First-principles data

Task: estimate the r2SCAN result for NiCo6Ti2Si3 (P-3m1, #164).
Answer: ω_max(Γ) without LO-TO splitting 349 cm-1